First-principles data

1. an O vacancy with added N near the interface of amorphous HfO2 on amorphous InGaZn4O7, 1.8 Å into the amorphous InGaZn4O7 from interface 1: HISS (remark: one site in one model; a lower structure may be missing; not checked against measurements) binding energy (positive if bound) relative to a free N atom (Fermi level at the CBM of amorphous InGaZn4O7) 3.71 eV
2. an O vacancy with added N near the interface of amorphous Al2O3 on amorphous InGaZn4O7, 6.4 Å into the amorphous InGaZn4O7 from interface 1: r²SCAN (remark: one site in one model; not checked against measurements) binding energy (positive if bound) relative to a free N atom (charge 0 before and after) 3.63 eV, binding energy (positive if bound) relative to a free N atom (Fermi level at the CBM of amorphous InGaZn4O7) 4.69 eV
3. O vacancy with added N near the amorphous HfO2/amorphous In2O3 interface, 0.0 Å into the amorphous HfO2 from interface 1: r²SCAN (remark: one site in one model; a lower structure may be missing; not checked against measurements) binding energy (positive if bound) relative to a free N atom (Fermi level at the CBM of amorphous In2O3) 2.66 eV
4. an O vacancy with added N near the interface of amorphous HfO2 on amorphous InGa3Zn2O8, 0.1 Å into the amorphous HfO2 from interface 2: r²SCAN (remark: one site in one model; includes a wider rearrangement of the stack; not checked against measurements) binding energy (positive if bound) relative to a free N atom (charge +1 before and after) 4.18 eV
5. near-interface O vacancy with N incorporated in an amorphous Al2O3/bixbyite In2O3(001) stack, 5.2 Å into the amorphous Al2O3 from interface 1: HISS (remark: one site in one model; a nearby site is lower; a lower state of another sort isn't counted; a lower structure may be missing; includes a wider rearrangement of the stack; not checked against measurements) binding energy (positive if bound) relative to a free N atom (charge +2 before and after) 5.08 eV
6. O vacancy with added N near the amorphous SiO2/amorphous InGaZnO4 interface, 1.3 Å into the amorphous InGaZnO4 from interface 1: HSE06 (remark: one site in one model; a lower structure may be missing; includes a wider rearrangement of the stack; not checked against measurements) binding energy (positive if bound) relative to a free N atom (charge +2 before and after) 1.58 eV
7. O vacancy with added N near the amorphous Al2O3/amorphous InGa3Zn2O8 interface, 2.6 Å into the amorphous InGa3Zn2O8 from interface 1: HSE06 (remark: one site in one model; includes a wider rearrangement of the stack; a lower structure may be missing; not checked against measurements) binding energy (positive if bound) relative to a free N atom (charge +2 before and after) 2.67 eV, binding energy (positive if bound) relative to a free N atom (Fermi level at the VBM of amorphous InGa3Zn2O8) 2.67 eV, binding energy (positive if bound) relative to a free N atom (Fermi level at mid-gap of amorphous InGa3Zn2O8) 2.88 eV
8. an O vacancy with added N near the interface of amorphous Al2O3 on amorphous InGaZnO4, 0.2 Å into the amorphous InGaZnO4 from interface 1: HISS (remark: one site in one model; a lower structure may be missing; includes a wider rearrangement of the stack; not checked against measurements) binding energy (positive if bound) relative to a free N atom (charge +2 before and after) 2.86 eV, binding energy (positive if bound) relative to a free N atom (Fermi level at the VBM of amorphous InGaZnO4) 7.29 eV, binding energy (positive if bound) relative to a free N atom (Fermi level at mid-gap of amorphous InGaZnO4) 3.73 eV
9. an O vacancy with added N near the interface of amorphous Al2O3 on amorphous In3GaZn2O8, 0.4 Å into the amorphous Al2O3 from interface 1: HSE06 (remark: one site in one model; a lower structure may be missing; not checked against measurements) binding energy (positive if bound) relative to a free N atom (charge +2 before and after) 0.78 eV, binding energy (positive if bound) relative to a free N atom (Fermi level at the VBM of amorphous In3GaZn2O8) 0.78 eV, binding energy (positive if bound) relative to a free N atom (Fermi level at mid-gap of amorphous In3GaZn2O8) 0.78 eV, binding energy (positive if bound) relative to a free N atom (Fermi level at the CBM of amorphous In3GaZn2O8) 3.06 eV
10. O vacancy with added N near the amorphous HfO2/amorphous In3GaZn2O8 interface, 0.0 Å into the amorphous HfO2 from interface 2: HISS (remark: one site in one model; includes a wider rearrangement of the stack; a lower structure may be missing; not checked against measurements) binding energy (positive if bound) relative to a free N atom (charge +2 before and after) 2.20 eV, binding energy (positive if bound) relative to a free N atom (Fermi level at the VBM of amorphous In3GaZn2O8) 5.61 eV, binding energy (positive if bound) relative to a free N atom (Fermi level at mid-gap of amorphous In3GaZn2O8) 2.43 eV, binding energy (positive if bound) relative to a free N atom (Fermi level at the CBM of amorphous In3GaZn2O8) 3.82 eV
11. O vacancy with added N near the interface of monoclinic HfO2(001) on amorphous SiO2, 0.2 Å into the monoclinic HfO2 from interface 1: HISS (remark: one site in one model; the defect moves or rebonds away from this site; includes a wider rearrangement of the stack; not checked against measurements) binding energy (positive if bound) relative to a free N atom (charge +2 before and after) 1.17 eV, binding energy (positive if bound) relative to a free N atom (Fermi level at the VBM of monoclinic HfO2) 2.94 eV
12. O vacancy with added N near the amorphous Al2O3/amorphous SiO2 interface, 1.2 Å into the amorphous Al2O3 from interface 1: HSE06 (remark: one site in one model; not checked against measurements) binding energy (positive if bound) relative to a free N atom (charge 0 before and after) 6.20 eV, binding energy (positive if bound) relative to a free N atom (Fermi level at the CBM of amorphous Al2O3) 9.35 eV